DFT results

According to DFT-r2SCAN, Br1 Dy1 Mo1 O4 [P-1, No. 2] has a Bader partial charge averaged over Dy sites of 2.25 e, a Bader partial charge averaged over Mo sites of 2.77 e, a Bader partial charge averaged over O sites of -1.08 e and a Bader partial charge averaged over Br sites of -0.70 e. According to DFT-r2SCAN, HfRh5Zn2 [I4/mmm] has a Bader partial charge averaged over Hf sites of 1.81 e, a Bader partial charge averaged over Rh sites of -0.52 e and a Bader partial charge averaged over Zn sites of 0.41 e. According to DFT-r2SCAN, CdO [Pm-3m] has a Bader partial charge averaged over Cd sites of 1.20 e and a Bader partial charge averaged over O sites of -1.20 e. According to DFT-r2SCAN, B1 Ru1 V1 [P-62m, No. 189] has a Bader partial charge averaged over V sites of 1.27 e, a Bader partial charge averaged over Ru sites of -0.54 e and a Bader partial charge averaged over B sites of -0.73 e. According to r2SCAN+rVV10, Bi3 Cu1 Gd5 [P6₃/mcm, No. 193] has a Bader partial charge averaged over Gd sites of 1.23 e, a Bader partial charge averaged over Cu sites of -1.17 e and a Bader partial charge averaged over Bi sites of -1.66 e. According to DFT-r2SCAN, As1 Cu2 S4 [I-42m, No. 121] has a Bader partial charge averaged over Cu sites of 0.62 e, a Bader partial charge averaged over As sites of 1.09 e and a Bader partial charge averaged over S sites of -0.58 e. According to DFT-r2SCAN, Al3 Cr1 Ta2 [R-3m, No. 166] has a Bader partial charge averaged over Ta sites of 0.29 e, a Bader partial charge averaged over Cr sites of -2.73 e and a Bader partial charge averaged over Al sites of 0.72 e. At the r2SCAN+rVV10 level, H2 I4 Nd1 Tb1 [P-6m2, No. 187] shows a Bader partial charge averaged over Nd sites of 1.82 e, a Bader partial charge averaged over Tb sites of 1.85 e, a Bader partial charge averaged over H sites of -0.63 e and a Bader partial charge averaged over I sites of -0.60 e. According to DFT-r2SCAN, As1 Cs2 F6 Tl1 [Fm-3m, No. 225] has a Bader partial charge averaged over Cs sites of 0.92 e, a Bader partial charge averaged over Tl sites of 0.87 e, a Bader partial charge averaged over As sites of 2.01 e and a Bader partial charge averaged over F sites of -0.79 e. According to DFT-r2SCAN, LaGd2Mg3Pd2Au [Amm2] has a Bader partial charge averaged over La sites of 1.27 e, a Bader partial charge averaged over Gd sites of 1.38 e, a Bader partial charge averaged over Mg sites of 1.32 e, a Bader partial charge averaged over Pd sites of -2.41 e and a Bader partial charge averaged over Au sites of -3.17 e. According to r2SCAN+rVV10, YICl [C2/m] has a Bader partial charge averaged over Y sites of 1.56 e, a Bader partial charge averaged over I sites of -0.75 e and a Bader partial charge averaged over Cl sites of -0.81 e. At the DFT-r2SCAN level, Al2 Ca1 Rh2 [P4/nmm, No. 129] shows a Bader partial charge averaged over Ca sites of 1.43 e, a Bader partial charge averaged over Rh sites of -2.40 e and a Bader partial charge averaged over Al sites of 1.68 e.